Simulation summary

Task: estimate the r2SCAN meta-GGA result for MgNbZnIn in Pmmm (remark: metallic, and in good metals electrons carry most of the heat).
Answer: K/μ 1.50, speed of longitudinal sound waves 5.29 km/s, speed of sound (transverse waves) 3.14 km/s, average sound speed v_avg 3.48 km/s, θ_Debye 396 K and κ_min 0.94 W/m-K

Q: What does r2SCAN meta-GGA give for Ho3Mn3Ga2Si in P-62m, no. 189 (remark: metallic, and in good metals electrons carry most of the heat)?
A: The K/μ is 1.40, the speed of longitudinal sound waves is 4.44 km/s, the speed of sound (transverse waves) is 2.69 km/s, the average sound speed v_avg is 2.97 km/s, the θ_Debye is 327 K and the κ_min is 0.75 W/m-K.

Q: What does r2SCAN meta-GGA give for YBi2SbO8 in Cmmm (remark: metallic, and in good metals electrons carry most of the heat)?
A: The K/μ is 2.33, the speed of longitudinal sound waves is 5.74 km/s, the speed of sound (transverse waves) is 3.00 km/s, the average sound speed v_avg is 3.35 km/s, the θ_Debye is 412 K and the κ_min is 1.1 W/m-K.

Q: What does r2SCAN meta-GGA give for Y4CuAl3 in P4/mmm, no. 123 (remark: metallic, and in good metals electrons carry most of the heat)?
A: The K/μ is 1.75, the speed of longitudinal sound waves is 5.12 km/s, the speed of sound (transverse waves) is 2.92 km/s, the average sound speed v_avg is 3.24 km/s, the θ_Debye is 340 K and the κ_min is 0.76 W/m-K.

Q: What does r2SCAN meta-GGA give for La3Pt4P2 in C2/m (remark: metallic, and in good metals electrons carry most of the heat)?
A: The K/μ is 3.02, the speed of longitudinal sound waves is 4.05 km/s, the speed of sound (transverse waves) is 1.94 km/s, the average sound speed v_avg is 2.18 km/s, the θ_Debye is 233 K and the κ_min is 0.57 W/m-K.

Task: estimate the r2SCAN+rVV10 result for La4Sb2AsTe in P2/m (remark: metallic, and in good metals electrons carry most of the heat).
Answer: K/μ 1.75, speed of longitudinal sound waves 4.18 km/s, speed of sound (transverse waves) 2.38 km/s, average sound speed v_avg 2.64 km/s, θ_Debye 245 K and κ_min 0.48 W/m-K

Task: estimate the r2SCAN meta-GGA result for Y2Zn5Ge in Cmcm, no. 63 (remark: metallic, and in good metals electrons carry most of the heat).
Answer: K/μ 1.51, speed of longitudinal sound waves 5.02 km/s, speed of sound (transverse waves) 2.98 km/s, average sound speed v_avg 3.30 km/s, θ_Debye 373 K and κ_min 0.88 W/m-K

Q: What does r2SCAN meta-GGA give for Ga2Sn2S5 in Pna2_1, no. 33?
A: The K/μ is 1.63, the speed of longitudinal sound waves is 3.47 km/s, the speed of sound (transverse waves) is 2.02 km/s, the average sound speed v_avg is 2.24 km/s, the θ_Debye is 231 K and the κ_min is 0.50 W/m-K.